Crystal  Symmetry  System  Theory  Remark  Result
Sn₂Pd₂Nd  I4/mmm, no. 139  uniaxial [100] strain of -1%  r²SCAN  doubtful: the cells may be in different spin or electronic states, so their differences needn't come from the stated change  magnetic moment per atom 0.74 μB per atom
Mn₃Al₇  P3m1, no. 156  -  PBEsol  -  volume per atom 13.9 Å^3/atom